Simulation summary

r2SCAN predicts that the 12 non-hydroxyl O atoms (those within 4 Å of the defect) at interstitial H (charge -1; as a hydroxyl; nearest metals Ga at 2.3 Å, In at 2.4 Å, Ga at 2.4 Å, Ga at 2.6 Å and In at 3.0 Å) in InGaZnO4 (amorphous) (remark: not checked against measurements; a learned potential made the glass; metals trap two of the electrons, and in HSE06 such forms are almost never as stable as charge +1; includes a lasting rearrangement of the glass; without the cell's charged background, about 0.2 eV higher per unit of positive charge) has a mean initial-state O 1s binding-energy shift (relative to the same atoms without the defect) of -0.09 eV.